First-principles data

Sn/Si(100)-p(2×2) (single adatom, clean surface with buckled dimers); transition-state theory on PBEsol with r2SCAN+rVV10's prefactor (remark: the same calculation in r2SCAN+rVV10 missed its lab check on barriers; probably depends on the cell's size; assumes that the spin changes freely along the path); rate constant k$_{hop}$(25 °C) per path, second easiest direction 5500 s⁻¹; rate constant k$_{hop}$(100 °C) per path, second easiest direction 340000 s⁻¹; rate constant k$_{hop}$(250 °C) per path, second easiest direction 3.6e+07 s⁻¹; rate constant k$_{hop}$(400 °C) per path, second easiest direction 4.9e+08 s⁻¹
B adatom on W(100); transition-state theory on RPBE with r2SCAN+rVV10's prefactor (remark: the same calculation in r2SCAN+rVV10 missed its lab check on barriers; the prefactor is assumed, and may be tenfold off); rate constant k$_{hop}$(25 °C) per path, second easiest direction 5.1e-22 s⁻¹; rate constant k$_{hop}$(100 °C) per path, second easiest direction 4.3e-15 s⁻¹; rate constant k$_{hop}$(250 °C) per path, second easiest direction 3.5e-07 s⁻¹; rate constant k$_{hop}$(400 °C) per path, second easiest direction 0.0084 s⁻¹
Na/Ge(100)-p(2×2) (single adatom, clean surface with buckled dimers); transition-state theory on PBEsol with r2SCAN+rVV10's prefactor (remark: the same calculation in r2SCAN+rVV10 missed its lab check on barriers; it lies within the top layers, so is no ordinary adatom); rate constant k$_{hop}$(25 °C) per path, second easiest direction 2.5e+07 s⁻¹; rate constant k$_{hop}$(100 °C) per path, second easiest direction 2.2e+08 s⁻¹; rate constant k$_{hop}$(250 °C) per path, second easiest direction 2.7e+09 s⁻¹; rate constant k$_{hop}$(400 °C) per path, second easiest direction 1.1e+10 s⁻¹